Calculated properties

## yttrium copper selenide Y<sub>2</sub>CuSe (No. 63)
r2SCAN meta-GGA results
reflection dip wavelength λ<sub>dip</sub>: 440 nm
minimum reflectance of the dip: 25 %

## Fr3Ag2Br7 (I4/mmm)
r²SCAN+rVV10 results
reflection dip wavelength λ<sub>dip</sub>: 520 nm
minimum reflectance of the dip: 1 %

## yttrium aluminum boride Y<sub>2</sub>AlB<sub>2</sub> (No. 65)
r2SCAN meta-GGA results
reflection dip wavelength λ<sub>dip</sub>: 660 nm
minimum reflectance of the dip: 42 %

## intermetallic Sr<sub>3</sub>Pd<sub>2</sub>Au<sub>2</sub>Sn<sub>4</sub> (No. 71)
r2SCAN meta-GGA results
reflection dip wavelength λ<sub>dip</sub>: 390 nm
minimum reflectance of the dip: 31 %

## intermetallic Zr<sub>2</sub>MoRh (No. 225)
r2SCAN meta-GGA results
reflection dip wavelength λ<sub>dip</sub>: 520 nm
minimum reflectance of the dip: 49 %

## ZrNiRuIn (F-43m)
r2SCAN meta-GGA results
reflection dip wavelength λ<sub>dip</sub>: 400 nm
minimum reflectance of the dip: 43 %

## Ca2Cu3GaGe4 (P-4m2)
r2SCAN meta-GGA results
reflection dip wavelength λ<sub>dip</sub>: 560 nm
minimum reflectance of the dip: 46 %

## intermetallic VCrRhPt (No. 119)
r2SCAN meta-GGA results
reflection dip wavelength λ<sub>dip</sub>: 720 nm
minimum reflectance of the dip: 58 %

## intermetallic Cu<sub>4</sub>Zn<sub>3</sub>Ga<sub>2</sub> (No. 166)
r2SCAN meta-GGA results
reflection dip wavelength λ<sub>dip</sub>: 500 nm
minimum reflectance of the dip: 55 %

## Ca2Ni3GaGe4 (P-4m2)
r2SCAN meta-GGA results
reflection dip wavelength λ<sub>dip</sub>: 420 nm
minimum reflectance of the dip: 38 %

## Y3HfBi5 (P63/mcm)
r²SCAN+rVV10 results
reflection dip wavelength λ<sub>dip</sub>: 660 nm
minimum reflectance of the dip: 52 %

## intermetallic LaAuGa<sub>3</sub> (No. 107)
r2SCAN meta-GGA results
reflection dip wavelength λ<sub>dip</sub>: 440 nm
minimum reflectance of the dip: 54 %